First-principles data

RPBE on r2SCAN geometries predicts that Fe impurity in IrO₂ [P4₂/mnm] (chemical potentials bounded by the elemental phases or spontaneous vacancy formation, competing compounds not considered) (remark: the same calculation in r2SCAN missed its lab check; this route is in doubt) has an Ir-rich equilibrium activation enthalpy of diffusion via V_Ir, with its most stable site as the zero of energy of 6.01 eV and an equilibrium activation energy for diffusion by the Ir vacancy mechanism, relative to its most stable site (O-rich limit) of 4.18 eV.
PBEsol on r2SCAN geometries gives Mn impurity in IrSi [Pnma] (chemical potentials bounded by the elemental phases or spontaneous vacancy formation, competing compounds not considered) (remark: the same calculation in r2SCAN missed its lab check) an Ir-rich equilibrium activation enthalpy of diffusion via V_Ir, with its most stable site as the zero of energy of 4.59 eV and an equilibrium activation energy for diffusion by the Ir vacancy mechanism, relative to its most stable site (Si-rich limit) of 3.13 eV.